When one In atom on free-standing monolayer graphene with three missing atoms forming a trivacancy is calculated with RPBE on r2SCAN+rVV10 geometries (remark: the same calculation in r2SCAN+rVV10 missed its lab check), the binding strength at the deepest site, measured from the isolated atom (positive if bound) is 1.24 eV, the ETS (through-sheet penetration, free atom = 0) is -1.47 eV, the most favorable site energy, adatom on the perfect sheet as reference is -0.88 eV and the energy of the penetration transition state referenced to the adatom on the pristine sheet is -1.10 eV.
When the Ag-H pair (Ag on Cu's site and interstitial H) in Cu in Fm-3m (108-site supercell, 3.12 Å apart, sharing 3 host neighbours, H beside 6 Cu) is calculated with RPBE on rescaled r2SCAN geometries (remark: not checked against measurements), the binding energy Eb (positive values indicate an attractive interaction) is 0.012 eV.
We ran rev-vdW-DF2 on r2SCAN+rVV10 geometries on single Pd atom on freestanding graphene with an alternating N/O-substituted divacancy of 4 rim atoms (remark: the same calculation in r2SCAN+rVV10 missed its lab check) and found that its binding strength at the deepest site, measured from the isolated atom (positive if bound) is 1.61 eV and its most favorable site energy, adatom on the perfect sheet as reference is -0.31 eV.
We ran HSE06+rVV10 on r2SCAN+rVV10 geometries on one Rh atom on a substrate-free 1T-HfS2 single layer with an isolated S vacancy in the upper atomic plane of S (remark: the same calculation in r2SCAN+rVV10 missed its lab check; may not be converged) and found that its binding strength at the deepest site, measured from the isolated atom (positive if bound) is 5.15 eV, its ETS (through-sheet penetration, free atom = 0) is -3.79 eV, its most favorable site energy, adatom on the perfect sheet as reference is -1.21 eV and its energy of the penetration transition state referenced to the adatom on the pristine sheet is 0.15 eV.